Calculated properties

HfO2 [Pca21, no. 29], complex of tantalum on the hafnium site and aluminum on the hafnium site (Ta_{Hf}–Al_{Hf}) by HSE -> binding energy (positive if they attract) (Al_Hf(0) + Ta_Hf(+1) → Al_Hf–Ta_Hf(+1)) 0.26 eV, binding energy (positive if they attract) (Al_Hf(-1) + Ta_Hf(+1) → Al_Hf–Ta_Hf(0)) 0.41 eV, binding energy (positive if they attract) (Al_Hf(-1) + Ta_Hf(0) → Al_Hf–Ta_Hf(-1)) 0.08 eV, binding energy (positive if they attract) (Al_Hf(-1) + Ta_Hf(-1) → Al_Hf–Ta_Hf(-2)) -0.10 eV